r²SCAN+SOC run on Nb5Ta4 (space group P-3m1) finished: density of states within about 0.2 eV of the Fermi level = 1.339 states/eV per atom
EV93 run on Mo4TaTi (space group Cmmm), (010)-oriented surface, 19.1 Å thick film finished: density of states within about 0.2 eV of the Fermi level = 1.054 states/eV per atom
r²SCAN+D3(BJ)+SOC run on Al2Pt2Ba (space group I4/mmm), (100)-oriented surface, 8.5 Å thick film (remark: doubtful) finished: density of states within about 0.2 eV of the Fermi level = 0.465 states/eV per atom
r2SCAN run on Pt2Rh4Sc2B (space group I4/mmm), (101)-oriented surface, 4.6 Å thick film finished: density of states within about 0.2 eV of the Fermi level = 0.975 states/eV per atom
PBEsol+SOC run on RuPrGe (space group P4/nmm), (100)-oriented surface, 4.2 Å thick film finished: density of states within about 0.2 eV of the Fermi level = 2.727 states/eV per atom, largest spin moment on one atom = 1.810 μB, largest orbital moment on one atom, in size = 1.426 μB
PBEsol run on Sr4Ca3Au2 (space group C2/m), (010) surface, 6.2 Å film finished: density of states within about 0.2 eV of the Fermi level = 0.967 states/eV per atom
HSE06 run on CuAgLa (space group C2/m) finished: density of states within about 0.2 eV of the Fermi level = 0.548 states/eV per atom
PBEsol run on PtAuAg2 (space group C2/m), (010) surface, 4.2 Å film (remark: doubtful) finished: density of states within about 0.2 eV of the Fermi level = 0.517 states/eV per atom
HSE06 run on TiAuCuIn (space group F-43m), (110) surface, 4.5 Å film finished: density of states within about 0.2 eV of the Fermi level = 0.639 states/eV per atom
r2SCAN run on CrP (space group I41md), (100)-oriented surface, 7.5 Å thick film finished: density of states within about 0.2 eV of the Fermi level = 0.629 states/eV per atom, spin polarisation near the Fermi level = 8.39 %, largest spin moment on one atom = 3.505 μB
PBEsol run on PtTa, film, in (110) orientation,, thickness ≈ 9 Å, indexed as {11-22} in the underlying hexagonal cell, Cu substituted for the outermost Pt finished: density of states within about 0.2 eV of the Fermi level = 0.765 states/eV per atom
vdW-DF-cx run on Ga2Mn2Si, film, in (0001) orientation,, around 10 Å in thickness, indices relative to the ordered structure's axes, outermost Ga exchanged for Pb finished: density of states within about 0.2 eV of the Fermi level = 0.554 states/eV per atom, spin polarisation near the Fermi level = -0.81 %, largest spin moment on one atom = 1.980 μB
rMS-RPBEl run on Mg4Pt2GaGe (space group P-6m2) finished: density of states within about 0.2 eV of the Fermi level = 0.163 states/eV per atom
r2SCAN run on SnTiZr (space group P-62m), (10-10)-oriented surface, 19.3 Å thick film finished: density of states within about 0.2 eV of the Fermi level = 0.853 states/eV per atom
r²SCAN+D3(BJ)-ATM run on Cu6ZrHf (space group R-3), (11-20)-oriented surface, 11.1 Å thick film finished: density of states within about 0.2 eV of the Fermi level = 0.452 states/eV per atom
HSE06 run on Ga3RhSc3Si2 (space group P-62m), (10-10)-oriented surface, 11.3 Å thick film finished: density of states within about 0.2 eV of the Fermi level = 0.305 states/eV per atom
r2SCAN run on Mo2WTa2 (space group Fmm2), (010)-oriented surface, 4.6 Å thick film finished: density of states within about 0.2 eV of the Fermi level = 1.116 states/eV per atom
v2-sregTM run on Ga2WHf2 (space group P4/mbm), (100)-oriented surface, 3.4 Å thick film finished: density of states within about 0.2 eV of the Fermi level = 1.127 states/eV per atom
HSEsol run on Ni2As (space group Fm-3m), (111)-oriented surface, 12.5 Å thick film finished: density of states within about 0.2 eV of the Fermi level = 0.647 states/eV per atom
vdW-DF-C09 run on LaZrNi2Ge2 (space group P-3m1), (11-20) surface, 6.3 Å film finished: density of states within about 0.2 eV of the Fermi level = 1.014 states/eV per atom
PBEsol run on ScLa2, film, in (110) orientation,, thickness ≈ 10 Å, Y substituted for the outermost La finished: density of states within about 0.2 eV of the Fermi level = 2.083 states/eV per atom
HSE06 run on LaBa3O4 (space group I4/mmm), (100)-oriented surface, 10.7 Å thick film finished: density of states within about 0.2 eV of the Fermi level = 0.354 states/eV per atom
PBEsol run on AlIn3Sb4 (space group C2/m), (100)-oriented surface, 14.0 Å thick film (remark: doubtful) finished: density of states within about 0.2 eV of the Fermi level = 0.413 states/eV per atom
r2SCAN run on Co3Si (space group Pmmn) finished: density of states within about 0.2 eV of the Fermi level = 0.986 states/eV per atom, spin polarisation near the Fermi level = -62.98 %, largest spin moment on one atom = 1.503 μB